First-principles data

bare (100) face of Si with tilted dimers in p(2×2) periodicity, one impact of a neutral 5 eV H atom, incident along the normal, on a line that passes 1.79 Å from Si at the top and 0.84 Å from Si 1.4 Å below the top, slab at 0 K by r²SCAN molecular dynamics (remark: the total energy wasn't well conserved; one trajectory, not a mean) -> energy of the most energetic Si recoil in the target 0.68 eV